Computed values

Calculations on Hf on C's site in C [Fd-3m] (charge +1, spin 1/2, about Cs symmetry) with PBEsol on HSE06 geometries yield an integrated spin density summed over all C sites of 0.87 electrons and an integrated spin density summed over all Hf sites of 0.13 electrons.